{"compound": "RbAgH2Br4", "space_group": "No. 23", "method": "r²SCAN", "remark": "doubtful", "directionally averaged hole effective mass (harmonic mean) [m_0]": 1.976}
{"compound": "Ni3AgSn2Bi", "space_group": "No. 8", "system": "(010) facet, film thickness 6.3 Å", "method": "PBEsol", "E_surf [J m-2]": 1.04}
{"compound": "Hf3TiP5", "space_group": "No. 8", "method": "PET-MAD-S 1.6 (machine-learned potential)", "Hill shear modulus [GPa]": 80.97, "Young's modulus E in the Hill approximation [GPa]": 194.3, "frequency of the highest optical mode at Γ in the computed cell [cm-1]": 387.9, "enthalpy of mixing ΔH_mix from the I4/m end members Ti4P5 and Hf4P5 [meV atom⁻¹]": 4.129, "Poisson's ratio νH in the Hill approximation": 0.200, "speed of sound (longitudinal, polycrystalline) [km/s]": 5.425}
{"compound": "LaIrAl3", "space_group": "No. 107", "system": "(100) facet, film thickness 8.6 Å", "method": "HSE06", "remark": "doubtful", "DOS within ~0.2 eV of EF [states/eV per atom]": 0.491}